Calculated properties

## In-Ga-O in the amorphous phase (In:Ga at. ratio 1:1), In atom (with a share of the trapped electrons; neighbours O at 2.24, 2.30, 2.51 and 2.54 Å; nearest metal Ga at 3.23 Å; 3.88 Å from the defect) at interstitial H (charge -1; as a hydroxyl; nearest metals Ga at 2.4 Å, In at 2.6 Å, In at 2.7 Å, Ga at 2.8 Å and Ga at 2.9 Å)
DFT (r2SCAN) results
remark: such values missed their lab check, which had only other elements; a learned potential made the glass; the structure isn't a minimum in HSE06; metals trap two of the electrons, and in HSE06 such forms are almost never as stable as charge +1; includes a lasting rearrangement of the glass; the sign means little, as η is near 1
nuclear quadrupole interaction constant C_Q(¹¹⁵In): 285 MHz
quadrupolar asymmetry parameter η_Q: 0.85

## Ta (space group No. 229), under uniaxial tension along [111], all other stress components relaxed
DFT (r2SCAN) results
remark: the structure may change to another form before the highest stress
true tensile stress at 9.4% strain: 12.2 GPa
true tensile stress at 10% strain: 12.2 GPa
true tensile stress at 12.5% strain: 14.0 GPa
true tensile stress at 15% strain: 16.6 GPa
true tensile stress at 17.5% strain: 19.2 GPa
true tensile stress at 20% strain: 21.7 GPa

## non-crystalline HfO2 with 6.7 surface OH groups per square nanometer, reaction Hf(NEtMe)4 → HfC12H32N4(H)* (in which the surface's O-H bond parts, with what it took from the surface in brackets; Hf(NEtMe)4 = tetrakis(ethylmethylamido)hafnium) at a full inhibitor layer of aniline (bound by aniline + OH* → C6H6N* + H2O; 4.2 per nm²), 1.19 nm² supercell, gas pressure 10 Pa
transition-state theory on rev-vdW-DF2//r²SCAN+rVV10 results
remark: not checked against measurements; a product has no bond to the surface, and might desorb; a surface atom is drawn up, over an unknown barrier; an unconfirmed saddle; crowded by its periodic images; one patch of a glass that a learned potential made; the product can fall back, so it assumes a further step that takes 1 s; with estimated vibrations
log10 of the net turnover frequency in s⁻¹ at 150 °C, neglecting competing reactions: -30.8
log10 of the net turnover frequency in s⁻¹ at 250 °C, neglecting competing reactions: -28.8
log10 of the net turnover frequency in s⁻¹ at 350 °C, neglecting competing reactions: -27.4

## non-crystalline SiO2 with 4.1 surface OH groups per square nanometer, reaction Ru(chd)(CO)3 → Ru(chd)(CO)2* + CO (Ru(chd)(CO)3 = tricarbonyl(1,3-cyclohexadiene)ruthenium), 1.45 nm² surface unit cell
r²SCAN+rVV10 results
remark: this method missed its lab check on barriers; a lower path may exist; one patch of a glass that a learned potential made; the slab has a lower form
activation energy from the adsorbed state: 1.84 eV
apparent activation energy relative to the separated reactants: 0.87 eV

## interstitial Sc in amorphous InGaZnO4, charge q = +3, average of all cells
r²SCAN+rVV10 on r²SCAN geometries results
remark: not checked against measurements; a learned potential made the glass; a lower path may be missing
diffusion barrier for 10 Å of travel starting at the global-minimum site: 3.09 eV

## Er-substituted rutile TiO2 (12-f.u. supercell, 2 Er_Ti, 1 oxygen vacancy), stress-free Pm cell, most stable ordering found, in the frame of the ideal rutile cell with a ≤ b
PBEsol on r²SCAN+rVV10 geometries results
remark: not checked against measurements; the rutile cell can't hold a distortion that may lower it; its symmetry isn't settled
site-averaged aa component of the Er Born effective charge tensor: 4.16 e
mean Born charge of erbium in the b direction: 4.16 e
average dynamical effective charge of erbium in the c direction: 4.98 e
site-averaged aa component of the Ti Born effective charge tensor: 5.41 e
mean Born charge of titanium in the b direction: 5.41 e
average dynamical effective charge of titanium in the c direction: 6.22 e

## In-Ga-Zn oxide (amorphous, 1:1:4 metal atomic ratio), Zn atom (bonded to 4 O; 2.43 Å from the defect) at an O vacancy (charge +2; the missing O was bonded to 1 In and 3 Zn; nearest metals Zn at 2.4 Å, Zn at 2.4 Å, Zn at 2.4 Å, In at 2.6 Å and Zn at 3.1 Å)
DFT (r2SCAN) results
remark: not checked against measurements; a learned potential made the glass; includes a lasting rearrangement of the glass; without the cell's charged background, about 0.2 eV higher per unit of positive charge; with the core hole its sign may differ
initial-state zinc 1s core-electron binding energy minus its mean value in the film without defects: 0.37 eV
Zn 1s binding energy shift in the initial-state approximation, relative to the same atom without the defect: 0.07 eV

## bare (0001) face of ruthenium, HfCl4 adsorbed on a full inhibitor layer of butylphosphonic acid (bound by BuPO3H2 → PC4H10O3* + ½ H2; 5.7 per nm²), 1.57 nm² surface unit cell
transition-state theory on rev-vdW-DF2//r²SCAN+rVV10 results
remark: not checked against measurements; the reference layer relaxed to a lower form; with estimated vibrations
Arrhenius E_des for intact molecular desorption at 250 °C: 0.38 eV
log10 of the molecular desorption rate constant in s⁻¹ at 150 °C: 12.0
log10 of the molecular desorption rate constant in s⁻¹ at 250 °C: 12.8

## asymmetric 46.8° grain boundary (1 -12 8)/(14 -3 2) (Σ19) in CsCl-type NiAl
r²SCAN + Landauer transport results
remark: this method missed its lab check on pure metals' clean boundaries; a form of nearly equal energy has another resistance
areal resistance: 0.775 fΩ m²
average electron reflection coefficient, incident from the (1 -12 8) grain: 45.0 %
average electron reflection coefficient, incident from the (14 -3 2) grain: 42.9 %
ballistic Landauer conductance per unit area: 0.5665 ×10¹⁵ S/m²

## a-InGaZnO4 at a low density of 5.24 g/cm³, O atom (bonded to 2 In, 1 Ga and 1 Zn; 3.59 Å from the defect) at interstitial H (charge -1; as a hydroxyl; nearest metals Ga at 2.6 Å, In at 2.7 Å, In at 2.7 Å, In at 2.9 Å and Zn at 3.0 Å)
LAK on r²SCAN geometries results
remark: such values missed their lab check; a learned potential made the glass; metals trap two of the electrons, and in HSE06 such forms are almost never as stable as charge +1; includes a lasting rearrangement of the glass
¹⁷O NMR quadrupolar coupling parameter C_Q: -1.95 MHz

## gas-phase reaction In(NH2)2(NMe2) → In(NH2)(NMe2) + NH2
CCSD(T)//PBE0-D3(BJ) results
remark: not checked against measurements
bond strength as the dissociation enthalpy at T = 298 K: 298.8 kJ mol⁻¹

## In-Ga-Zn oxide (amorphous, 2:1:2 metal atomic ratio), In atom (neighbours O at 1.97, 2.04, 2.13 and 2.17 Å; nearest metal In at 3.16 Å; 2.5 Å from the defect) at an O vacancy (charge +1; the missing O was bonded to 1 In and 3 Zn; nearest metals Zn at 1.6 Å, Zn at 1.9 Å, In at 2.5 Å, Zn at 3.2 Å and Zn at 3.5 Å)
HSE06 on r²SCAN geometries results
remark: not checked against measurements; a learned potential made the glass; this method's Ga and In couplings were 30 to 70% too small in two measured radicals; the isotropic part lacks core polarization; this form is never the stable one in HSE06
isotropic part of the ¹¹⁵In hyperfine tensor: 189 MHz
smallest-magnitude principal value of the ¹¹⁵In hyperfine tensor: 173 MHz
principal value of A(¹¹⁵In) with the second-largest magnitude: 176 MHz
largest-magnitude eigenvalue of the In-115 hyperfine matrix: 218 MHz

## ZrO2 (space group Pca21), H on O's site, on the 4a site with 3 Zr + 1 O neighbours at a mean 2.23 Å, with the pure elements as reservoirs
hybrid DFT (HSE06) results
remark: not checked against measurements
formation energy for E_F in the middle of the band gap: 3.63 eV
stable charge state q at midgap E_F: 1 e
formation energy E_f of the defect with charge +1 for a Fermi level at the top of the valence band: 0.86 eV
formation energy E_f of the defect with charge -1 for a Fermi level at the top of the valence band: 10.68 eV

## In-Ga-Zn oxide (amorphous, 3:1:1 metal atomic ratio), O atom (bonded to 3 In and 1 Zn; 3.58 Å from the defect) at an O vacancy holding one H (charge -1; as H on metal; the missing O was bonded to 2 In and 2 Zn; nearest metals Ga at 1.6 Å, In at 1.6 Å, Zn at 2.1 Å, Ga at 3.2 Å and Zn at 3.4 Å)
HSE06 on r²SCAN geometries results
remark: such values missed their lab check; a learned potential made the glass; it may ionize in a larger cell; metals trap two of the electrons, and in HSE06 such forms are almost never as stable as charge +1
¹⁷O NMR quadrupolar coupling parameter C_Q: 2.18 MHz

## Sc single atom on suspended monolayer h-BN with a single V_N defect
r²SCAN+rVV10 results
remark: not checked against measurements; a trap on the path costs more to leave
ΔE‡ for downward passage through the sheet, relative to the landing site on the upper face: 2.70 eV
ΔE‡ for upward passage through the sheet, relative to the landing site on the lower face: 2.70 eV

## Pt (space group No. 225), substitutional V on the Pt site at the (111) intrinsic stacking fault
DFT (r2SCAN) results
Q_Bader(V), site nearest the fault plane: 1.48 e
distance between vanadium and its closest atom, for V on the site nearest the fault plane: 2.729 Å
Bader charge of V far from the fault: 1.48 e
distance between V and its closest neighboring atom, far from the fault: 2.72 Å
defect relaxation volume away from the fault, in the bulk-like region: -2.5 Å3

## Mo (space group No. 229), substitutional iron dopant
RPBE results
solute local moment: 2.5 μ_B
change in total magnetic moment due to the defect: 2.9 μ_B

## amorphous InGa3Zn2O8 with an amorphous Al2O3 overlayer, Ga atom (bonded to 4 O at 1.79 to 1.95 Å; 2.2 Å from the defect's centre; 0.4 Å into the amorphous InGa3Zn2O8 from the interface) at an O vacancy with added 2 H (charge +4; 1.1 Å into the amorphous Al2O3 from the interface) in a stack
PBEsol ΔSCF on HSE06 geometries results
remark: atoms' shifts narrowly missed their lab check; one small model of the interface; includes a wider rearrangement of the stack; atoms move off their sites; the passivant doesn't stay bonded at the defect
Ga 2p binding energy shift relative to the average inside the defect-free amorphous InGa3Zn2O8: 1.03 eV
Ga 2p ΔBE (initial-state part, ref. mean BE inside a-InGa3Zn2O8 without the defect): 0.92 eV
Ga 2p CLS, screening part (ref. mean line inside defect-free a-InGa3Zn2O8): 0.11 eV

## the aqueous cleavage of the Si-O bond of Si(OH)3-OSiF3 (a cluster model of SiO2) by water, 3 further explicit waters, in pure water, associative path
r²SCAN-D4/SMD//B3LYP-D4 results
remark: this method missed its lab check
Gibbs free energy of the reactant complex relative to the separated reactants at 25 °C: 2.3 kJ mol⁻¹
relative Gibbs energy of TS1 (Si-O formation, 25 °C, separated reactants taken as zero): 39.0 kJ mol⁻¹
free energy of intermediate 1 (adduct) at 25 °C with respect to the separated reactants: 26.4 kJ mol⁻¹
G_rel of intermediate 2 (adduct, 25 °C, reference: reactants at infinite separation): 41.3 kJ mol⁻¹
Gibbs free energy of TS3 (Si-O bond cleavage) relative to the separated reactants at 25 °C: 64.8 kJ mol⁻¹
free energy of the product complex with respect to the isolated reactants at 25 °C: 13.5 kJ mol⁻¹

## trisilylamine adsorbed on TiN(111), with a full layer of NH in the places of the next N, coverage 1.08 per nm², intact
r²SCAN+rVV10 results
remark: an idealized termination
d_min(Si_ads···H_surf), nonbonded: 3.05 Å

## β-Si3N4, aluminum incorporated on the silicon sublattice, total magnetic moment 1 μB for q = 0 and 0 μB for q = -1
HISS results
remark: such values missed their lab check
Franck–Condon shift d_FC in charge state 0, from the geometry of charge state -1: 0.90 eV
dimensionless Huang–Rhys coupling constant S for the defect relaxing in charge state 0 from its charge -1 geometry: 12
effective phonon frequency ħΩ for charge state 0 in the 0/-1 configuration coordinate diagram: 65 meV
Franck–Condon shift d_FC in charge state -1, from the geometry of charge state 0: 1.07 eV
dimensionless Huang–Rhys coupling constant S for the defect relaxing in charge state -1 from its charge 0 geometry: 13
effective phonon frequency ħΩ for charge state -1 in the 0/-1 configuration coordinate diagram: 75 meV

## ReGa3 (space group No. 136), r2SCAN-relaxed structure
r²SCAN + SOC + Boltzmann transport with a constant mean free path results
remark: not checked against measurements
three-axis average of the transverse orbital MR at a field-mean free path product of 100 T nm: 2.0 %
three-axis average of the transverse orbital MR at a field-mean free path product of 1000 T nm: 58 %
longitudinal orbital MR (three-axis average, field × mean free path = 100 T nm): 0.57 %
longitudinal orbital MR (three-axis average, field × mean free path = 1000 T nm): 14 %

## one Au atom on a suspended 1H-MoS2 monolayer having a single upper-face S vacancy, with 4% biaxial tensile strain
HSE06+rVV10 on r²SCAN+rVV10 geometries results
remark: not checked against measurements; from below, a trap on the path costs more to leave
ΔE‡ for downward passage through the sheet, relative to the landing site on the upper face: 3.49 eV
ΔE‡ for upward passage through the sheet, relative to the landing site on the lower face: 1.39 eV

## ZB GaAs, interstitial phosphorus atom, chemical potentials referenced to the elemental phases
rev-vdW-DF2 with HSE06 band edges results
remark: a lower state may be missing; not checked against measurements
formation energy for E_F in the middle of the band gap: 3.22 eV
stable charge state q at midgap E_F: 1 e